* Y2ScAlO6 in R-3: PET-OMat-S (machine-learned potential) lowest optical phonon at the zone centre (negative if imaginary) 120.3 cm⁻¹, mean lattice thermal conductivity at 300 K 3.202 W/(m K), lattice thermal conductivity across the c axis at 300 K 3.469 W/(m K), lattice thermal conductivity along the c axis at 300 K 2.667 W/(m K), mean lattice thermal conductivity at 300 K with a single isotope of each element 3.203 W/(m K)
* PdNiPt₈ in P4/m, tetragonal, biaxially strained by +0.8% in the (001) plane: r²SCAN (remark: doubtful: the run may have ended in a false, metastable or unconverged electronic or spin state) lowest optical phonon at the zone centre (negative if imaginary) -209.7 cm⁻¹
* ZrTi₂Sr₃O₉ in P3̄m1, trigonal, biaxially strained by -1.2% in the (0001) plane: GGA-PBEsol lowest optical phonon at the zone centre (negative if imaginary) -55.03 cm⁻¹, mean electronic relative permittivity 5.613, long-wavelength refractive index (mean over directions) 2.369, birefringence (extraordinary less ordinary index) 0.014
* ZnCdRb₂Sb₂ in P6̄m2, hexagonal: GGA-PBEsol lowest optical phonon at the zone centre (negative if imaginary) 31.82 cm⁻¹
* HgZn2SSe2 in Cm: r²SCAN lowest optical phonon at the zone centre (negative if imaginary) 33.64 cm⁻¹, mean lattice thermal conductivity at 300 K 2.455 W/(m K), mean lattice thermal conductivity at 300 K with a single isotope of each element 2.480 W/(m K)
* Ga₃In₂P₂Sb₃ in R3m, rhombohedral: PET-OMAD-S (machine-learned potential) lowest optical phonon at the zone centre (negative if imaginary) 28.29 cm⁻¹, mean lattice thermal conductivity at 300 K 6.745 W/(m K), lattice thermal conductivity across the c axis at 300 K 7.939 W/(m K), lattice thermal conductivity along the c axis at 300 K 4.358 W/(m K), mean lattice thermal conductivity at 300 K with a single isotope of each element 6.804 W/(m K)
* Zn₃CdS₃Te in P3m1, trigonal, [11̄00] axis strained uniaxially by +0.75%: GGA-PBEsol lowest optical phonon at the zone centre (negative if imaginary) 37.04 cm⁻¹
* AgNCO in Cmcm, orthorhombic, ε_biax = +2% in the (100) plane, all other strains zero: r²SCAN+D3(BJ) lowest optical phonon at the zone centre (negative if imaginary) 27.37 cm⁻¹